PBEsol ΔSCF on r2SCAN+rVV10 geometries predicts that a surface Ti atom (bonded to 5 O, and to O of the adsorbate; 1.5 Å below the adsorbate-free surface's top heavy atom) beside intact adsorbed EtCOOH on hydroxylated anatase TiO2 (001) facet with 4.7 singly coordinated OH groups per nm² (at a coverage of 0.78/nm²) (remark: the real surface's full reconstruction is left out; less sure for a transition metal in a compound) has a core-level Ti 2p3/2 binding-energy shift (relative to the substrate's own line) of 0.19 eV.